First-principles data

Within PBEsol, SnGeSeTe (P3m1) is found to have a calculated ε(lowest unoccupied) − ε(highest occupied) of 0.164 eV. The neutral Bi self-interstitial (Bi_{i}) in Cu6BiO8 (Fm-3m) (30-atom simulation cell) was studied in HSE12s, where its density of states N(E) averaged over approximately EF ± 0.4 eV equals 0.499 states/eV per atom.